Simulation summary

| Compound | experimental value | Functional | Remark | Result |
|---|---|---|---|---|
| Pm-3m RuAl(100) on Pm-3m CsPbCl3(100), fit 3 | - | r2SCAN+rVV10 with HSE06 band edges | this method failed a lab check: a barrier's change between two metals on one substrate | p-type Schottky barrier height 0.678 eV |
| interface of aluminum nitride with gallium nitride, pseudomorphic on Al0.625Ga0.375N(0001) | the interface of AlN with GaN (wurtzite): valence band offset = 0.6 eV (GaN's edge is the higher, nanostructure, nonpolar, nanorod heterostructure, photoelectron spectroscopy) | HSE06 + SOC | this method failed a lab check: barrier for holes | valence band offset E_v(AlN) − E_v(GaN) -0.740 eV |
| Pm-3m RbMnF3(100) on F-43m AlSb(100) | - | r2SCAN+rVV10 | - | work per unit area to separate the interface into two free surfaces 1.30 J/m²; shortest interfacial contact distance 1.74 Å; interface dipole potential -1.92 eV |
| lead (111) on polar orthorhombic hafnia-structured zirconia (110) | - | r2SCAN+rVV10 | - | film–substrate separation 2.61 Å |
| film of germanium (100) (Fd-3m) on lead titanate (100) (Pm-3m) | - | r2SCAN+rVV10 with HSE06 band edges | - | valence band offset E_v(Ge) − E_v(PbTiO3) 2.51 eV; conduction band offset E_c(Ge) − E_c(PbTiO3) 0.473 eV |
| film of YGe (010) (Cmcm) on Ba5Sb4 (100) (Cmce) | - | r2SCAN+rVV10 | this method failed a lab check: work of separation | work per unit area to separate the interface into two free surfaces 1.27 J/m² |
| film of Ca4P2O (110) (I4/mmm) on beryllium telluride (110) (F-43m) | - | r2SCAN+rVV10 with HSE06 band edges | - | valence band offset E_v(Ca4P2O) − E_v(BeTe) 0.975 eV; conduction band offset E_c(Ca4P2O) − E_c(BeTe) 0.627 eV |
| film of molybdenum disulfide (0001) (P6_3/mmc) on Sr3P2O8 (0001) (R-3m) | - | r2SCAN+rVV10 with HSE06 band edges | - | valence band offset E_v(MoS2) − E_v(Sr3P2O8) 0.247 eV; conduction band offset E_c(MoS2) − E_c(Sr3P2O8) -5.84 eV |